{"formula": "HfSiO4", "sg": "I41/amd", "case": "La–La complex (LaHf–LaHf), charge -1, spin 1/2, about C2h symmetry, nucleus: La with 8 O at 2.27 to 2.50 Å, part of the defect, 2.33 Å from the atom with the most spin, mean of 2 alike", "xc": "DD-PBE0 on HSE06 geometries", "Voronoi spin population of the atom [electrons]": 0.011}
{"formula": "beryllium and zirconium co-doped AlN, rocksalt phase, at 16.7% and 16.7% of the cation sites, respectively", "case": "σ = 0, single SQS configuration, Al32Be8Zr8N48", "xc": "LDA", "remark": "the same calculation in r2SCAN+rVV10 missed its lab check", "ΔE vs. wurtzite (B4) [meV per formula unit]": 150.1}
{"formula": "aqueous-phase scission of the silicon–germanium bond in Si(GeH3)(OH)2-GeH3 (a molecular model for SiGe) by the F⁻ ion", "case": "no additional explicit H2O molecules, 1 mol/L etchant, associative route", "xc": "DLPNO-CCSD(T)/CBS//B3LYP-D4 plus ωB97M-V/SMD solvation", "remark": "this method missed its lab check; the change with temperature is unreliable; with so few waters the barrier may be far off; ωB97M-V's barriers for Ge and SiGe are far above those from measured etch rates", "log10(k_Eyring/s⁻¹) per bond at 80 °C with 1 mol/L etchant": 9.5}
{"formula": "alpha-Al2O3", "sg": "R-3c", "case": "F on O's site next to Ga on Al's site, charge 0, spin 1/2, about C1 symmetry, nucleus: F with 3 Al at 1.80 to 2.10 Å, part of the defect, 2.29 Å from the atom with the most spin", "xc": "HSE06", "remark": "this charge is never the stable one; in a test radical the isotropic part was over 25% off the all-electron value", "smallest-magnitude principal value of the ¹⁹F hyperfine tensor [MHz]": 1231, "middle-magnitude ¹⁹F HFC tensor principal component [MHz]": 1233, "largest-magnitude principal value of the ¹⁹F hyperfine tensor [MHz]": 1546, "core-polarization contribution to the isotropic ¹⁹F hyperfine constant [MHz]": -47.1}
{"formula": "one He atom on free-standing graphene with a divacancy whose 4 rim atoms each carry one H", "xc": "RPBE-D3(0) on r2SCAN+rVV10 geometries", "remark": "r2SCAN+rVV10 missed its lab check on the few such cases measured; partly strain, at r2SCAN+rVV10's lattice constant", "permeation transition-state energy relative to the gas phase [eV]": 1.80, "activation barrier Ea for the physisorbed species to penetrate the sheet [eV]": 1.83}
{"formula": "reaction Zr(cyclo[CCHCHCHCH])* → Zr* + cyclo[CCHCHCHCH]* on Al-terminated D023-ZrAl3(110)", "xc": "optB88-vdW//rev-vdW-DF2", "remark": "this method puts whole depositions too far uphill", "reaction energy E_rxn, non-interacting separate adsorbates [eV]": 1.63}
{"formula": "H interstitial in amorphous Al-Sn-Zn-O (Al:Sn:Zn = 1:2:4)", "case": "+1 charge state, OH with O bonded to Zn (1.99 Å) and Sn×2 (2.11/2.48 Å), d(H···O) = 1.68 Å to the next O", "xc": "r²SCAN", "remark": "a learned potential made the glass; this method's wavenumbers just missed their lab check", "harmonic vibrational frequency of the O-H stretch [1/cm]": 3217, "r(O–H) [Å]": 0.989, "QTAIM charge of H [e]": 0.63}
{"formula": "MgO", "sg": "Fm-3m", "case": "vacancy–Ti complex (VO–TiMg), lowest-energy structure taken separately for each charge", "xc": "DD-r2SCAN", "remark": "the supercell may bias an open shell's anisotropy; not checked against measurements", "lowest (most negative or least positive) strain derivative of the formation energy among defect orientations, (001) biaxial tension, q = 0 [meV/%]": -94, "max. slope of formation energy vs. (001) biaxial tensile strain across orientational variants of the defect, charge 0 [meV/%]": -64, "dE_f/dε for uniaxial stress ∥ [110] (ε > 0 in tension, q = 0, min. over orientations) [meV/%]": -44, "maximum ∂E_form/∂ε over orientations, uniaxial tension along [110] with lateral relaxation, charge state 0 [meV/%]": -30}